formula & symmetry & system & functional & remark & isotropic ²⁹Si hyperfine coupling a [MHz] & axial ²⁹Si hyperfine coupling b (A∥ = a + 2b) [MHz] \\
\hline
elemental silicon (Si) & - & substitutional N adjacent to substitutional Zn (NSi–ZnSi), charge 0, spin 1/2, about Cs symmetry, nucleus: Si with 4 Si at 2.35 to 2.36 Å, 3.84 Å from the atom with the most spin, mean of 2 alike & hybrid DFT (HSE06) & the isotropic part lacks core polarization & -5.92 & -2.62 \\
3C-carborundum & #216 & Si-site vacancy adjacent to interstitial H (V$_\text{Si}$–H$_\text{i}$), 3C polytype, charge -1, spin 1, about C3v symmetry, nucleus: Si with 4 C at 1.88 to 1.89 Å, 4.65 Å from the atom with the most spin, mean of 6 alike & r2SCAN on HSE06 geometries & the isotropic part lacks core polarization & -1.76 & -0.46 \\